Computed values

amorphous InGaZnO4 (cooled at 270 K/ps), O atom (bonded to 1 In, 1 Ga and 1 Zn; 3.53 Å from the defect) at interstitial H (charge -1; as H on metal; nearest metals In at 1.9 Å, In at 1.9 Å, Zn at 2.9 Å, Ga at 3.1 Å and Zn at 3.7 Å); HSE06 on r2SCAN geometries (remark: such values missed their lab check; a learned potential made the glass; usually not the lowest form at this charge); ¹⁷O quadrupole coupling constant (C_Q) 5.59 MHz
InP (110) surface, bare before adsorption, with 10.9 × 10¹⁴ F atoms/cm² adsorbed, in-plane supercell area: 1.47 nm2; r2SCAN+rVV10 (remark: a rebuilt layer, which a real surface needn't reach; from a provisional projection); baseline mean ICOHP per surviving In–P back bond, prior to modification, surface In that goes on to bond 2 added F -4.61 eV; final-state average ICOHP of the unbroken back bonds to P of surface In atoms having 2 added F neighbors -4.91 eV
transition state for diffusion of O into the Si-terminated C54-TiSi2(111) surface, axes a < b < c, the most weakly bound atom of an adsorbed layer of 10.3 O atoms/nm² (7 per cell), with the others left on the surface, between its most stable site on the surface and that up to 2.15 Å deep; rev-vdW-DF2 (remark: the clean surface is partly reconstructed); signed vertical distance of O above the clean slab's top atoms -3.27 Å; shortest d(O–Si) 1.70 Å; shortest d(O–Ti) 1.94 Å; shortest distance from this oxygen atom to another oxygen atom of the layer 3.84 Å; q_Bader(O) -1.48 e
the gas-phase reaction GaCl3(NH3) → GaCl3 + NH3; CCSD(T)//PBE0-D3(BJ); reaction enthalpy for bond cleavage at 298 K 127.3 kJ mol⁻¹
tetragonal LaIrSi₃ [I4mm], DFT-r2SCAN optimised crystal structure; DFT-HSE06; areal ballistic conductance for transport normal to the (001) plane 0.366 ×10¹⁵ S/m²; areal ballistic conductance for transport normal to the (100) plane 0.365 ×10¹⁵ S/m²; areal ballistic conductance for transport normal to the (110) plane 0.373 ×10¹⁵ S/m²; areal ballistic conductance for transport normal to the (101) plane 0.379 ×10¹⁵ S/m²; areal ballistic conductance for transport normal to the (111) plane 0.373 ×10¹⁵ S/m²
In-Ga-Zn oxide (amorphous, 1:3:2 metal atomic ratio), O atom (bonded to 2 Ga and 1 Zn; 2.70 Å from the defect) at an O vacancy holding one H (charge -1; as H on metal; the missing O was bonded to 3 Ga; nearest metals Ga at 1.6 Å, Ga at 1.8 Å, Ga at 2.1 Å, Ga at 3.4 Å and Ga at 3.6 Å); HSE06 on r2SCAN geometries (remark: such values missed their lab check; a learned potential made the glass; metals trap two of the electrons, and in HSE06 such forms are almost never as stable as charge +1); ¹⁷O quadrupole coupling constant (C_Q) 5.19 MHz
gaseous Zn(OH)(acac), name: (acetylacetonato)(hydroxo)zinc; PBE0-D3(BJ)//ωB97X-D3(BJ) (remark: not checked against measurements); VIE 8.85 eV; adiabatic IE 8.53 eV; adiabatic electron affinity (AEA) 0.41 eV; anion vertical electron detachment energy (VEDE) 0.71 eV
SiCl4 adsorbed on bare Ni(111), coverage 1.20 per nm², intact; r2SCAN+rVV10 (remark: at best metastable, as a reacted form is lower in r2SCAN+rVV10); E_def,surf 0.01 eV; adsorbate contribution to the deformation energy 0.00 eV; interaction energy of the deformed adsorbate and surface -0.57 eV; non-local dispersion part of the adsorption energy -0.43 eV; change in zero-point vibrational energy on adsorption 0.00 eV; highest adsorbate harmonic frequency 616 cm-1
unsupported r-HfO₂(111) film (R3, 2 cation layers), indexing cell: 5.1 × 5.1 × 5.1 Å, surfaces: bare, face naming: by as-cut polarization; r2SCAN+rVV10 (remark: not checked against measurements; the film left that phase as it relaxed, and what it became depends on the search); mean bond length of oxygen with 3 cation neighbours on the negatively polarised face 2.20 Å; mean Bader charge on O atoms coordinated to 3 cations on the negatively poled surface -1.35 e; mean bond length of oxygen with 4 cation neighbours on the negatively polarised face 2.16 Å; mean Bader charge on O atoms coordinated to 4 cations on the negatively poled surface -1.33 e
an isolated pair of neutral S and Sr atoms, lowest electronic state found, classical scattering by the repulsive part of the potential, by centre-of-mass energy; scalar-relativistic Hartree-Fock (remark: not checked against measurements); momentum-transfer cross section at 100 eV 4.19 Å²; momentum-transfer cross section at 300 eV 2.44 Å²; momentum-transfer cross section at 1000 eV 1.15 Å²; momentum-transfer cross section at 3000 eV 0.544 Å²
gaseous TiCl(NH3), name: amminechlorotitanium; B2GP-PLYP-D3(BJ)//ωB97X-D3(BJ) (remark: a ground state's spin is unsure); change in electronic energy from quartet to doublet 0.24 eV
Mg + Ba system (two neutral atoms in free space), lowest state identified, spin-unrestricted SCF; scalar-relativistic r2SCAN; ⟨S^2⟩ at 3 Å separation 2.03; ⟨S^2⟩ at 3.25 Å separation 2.03; ⟨S^2⟩ at 3.5 Å separation 0.65
cation–anion co-doped tetragonal ZrO₂ (P42/nmc) with Y on 6.25% of cation sites and F on 3.12% of anion sites, cell and ions relaxed to zero stress, single Zr₃₀Y₂O₆₂F₂ SQS cell; DFT (LDA) (remark: not checked against measurements); average ion-clamped dielectric constant ε∞ 5.45
clean (110) surface of tungsten, reaction MoO2Cl2 → MoO2Cl2* (between the inhibitors) at a full inhibitor layer of acetylacetone (enol) (bound by Hacac → C5H7O2* + ½ H2; 2.7 per nm²), 10 Pa gas pressure, 1.48 nm² cell; transition-state theory on optB88-vdW//r2SCAN+rVV10 (remark: not checked against measurements; from a constrained structure, not a true saddle; the top may be a constrained point on the way into the layer; with estimated vibrations); log10 of the rate constant from the adsorbed state in s⁻¹ at 400 °C 8.1
amorphous gallium-zinc oxide (2:1 Ga:Zn), Zn atom (neighbours O at 1.93, 1.99 and 2.09 Å; H at 1.72 Å; nearest metal Zn at 2.71 Å; 1.72 Å from the defect) at interstitial H (charge -1; as H on metal; nearest metals Zn at 1.7 Å, Zn at 1.8 Å, Zn at 1.9 Å, Ga at 3.1 Å and Ga at 3.5 Å); DFT-r2SCAN (remark: such values missed their lab check; a learned potential made the glass; usually not the lowest form at this charge; includes a lasting rearrangement of the glass); ⁶⁷Zn NQCC (C_Q) -16.2 MHz; asymmetry parameter of the nuclear quadrupole interaction 0.61
ZrSiO₄ in the amorphous state, reaction Si-O + H2O → Si-OH + H-O of one molecule with one Si-O bond, for cleavage of one 1.62 Å bond chosen for its low final-state energy, with attack on Si bound to 4 O and the leaving O bridging 1 Si and 2 Zr at 90° and 171° to the cleaved bond; r2SCAN on r2SCAN+rVV10 geometries (remark: not checked against measurements; a learned potential made the glass; other bonds change too; the search is unsure in glasses with a metal); relative energy ΔE of the reactant complex (free gas + empty glass = 0) -0.52 eV